Calculations on Bi<sub>2</sub>ZnFeO<sub>6</sub> (space group R3, No. 146) with r2SCAN+U yield a nearest-neighbour Fe–O distance of 1.96 Å, a nearest-neighbour Zn–O distance of 2.04 Å and a nearest-neighbour Bi–O distance of 2.24 Å. With r2SCAN, we obtain for Ti4AlPN2 (space group P-6m2) an average Bader charge of Ti of 1.49 e, an average Bader charge of Al of -0.85 e, an average Bader charge of P of -1.36 e and an average Bader charge of N of -1.88 e. With r2SCAN+rVV10 shifted to the HSE06 gap, we obtain for Rb<sub>2</sub>PbHg<sub>2</sub>Se<sub>4</sub> (space group C2/m, No. 12) a computed energy difference ΔE (absorption onset minus band gap) of 0.59 eV, a lowest photon energy with direct absorption coefficient α<sub>dir</sub> ≥ 10 μm⁻¹ of 2.47 eV, a direct-transition absorption coefficient α(589 nm) of 1.5 per μm and an ideal solar cell efficiency for a 0.5 μm thick absorber with direct absorption only of 13.8 %. With r2SCAN, we obtain for SrInSn (space group P-6m2, No. 187) a wavelength of the dip in R(λ) of 700 nm and a R<sub>min</sub> at the reflectivity dip of 36 %.